Simulation summary

formula; symmetry; case; theory; change in total cell magnetization due to one vacancy [μB]
BiO2; C2/c; neutral V_O center; r²SCAN; 0.00